| Compound | Symmetry | System | Theory | Remark | Change in fault energy per 1% of sites, estimated for a dilute random solid solution [mJ/m²] |
|---|---|---|---|---|---|
| ruthenium | P63/mmc | Ni substituting for Ru at the I1 intrinsic stacking fault on (0001) | r2SCAN | this method missed its lab check; the reference site may not be converged | -8.4 |
| iridium | Fm-3m | Rh_Ir at the (111) CTB | r2SCAN | this method missed its lab check | -0.8 |